* Ir(111) surface with a 1/4 ML (2×2) oxygen overlayer in fcc hollow sites, N atom (bonded to 2 H and C, and to Ir of the surface; donating 2 H bonds to O) of intact adsorbed MeNH2, coverage 0.98 per nm²: PBEsol ΔSCF on r2SCAN+rVV10 geometries (remark: its lab check passed, but had no case like this) N 1s core-level binding energy (CLBE, Fermi-level reference, aligned to one measured peak) 399.91 eV